First-principles data

Formula & Symmetry & System & Method & Result \\
\hline
As1 Bi1 O6 Sr1 & P312, trigonal & -1.2% biaxial strain in the (0001) plane & DFT-HSE06 & calculated VBM–CBM gap 3.65 eV \\
Cd1 S1 Se2 Zn2 & I4̄m2, tetragonal & - & PBEsol+D3 & directionally averaged hole effective mass (harmonic mean) 0.255 m₀ \\
Cu2HgGeS2Te2 & C2 & - & DFT-r2SCAN & bulk modulus B0 61 GPa \\
Cd1 Mg1 O4 Zn2 & Cmmm, orthorhombic & +0.75% shear strain between [010] and [001] & DFT-PBEsol & frequency of the lowest Γ-point optical mode (negative values denote imaginary frequencies) -77.91 cm-1 \\